Simulation summary

formula  symmetry  functional  result
Y2InSc3O6  C2/m  DFT (r2SCAN)  average distance d_avg from Y to the 6 nearest atoms 2.298 Å; average distance d_avg from In to the 6 nearest atoms 2.218 Å
Y3LuSb2Te2  Cm  DFT (r2SCAN)  average distance d_avg from Y to the 6 nearest atoms 3.094 Å; average distance d_avg from Lu to the 6 nearest atoms 3.044 Å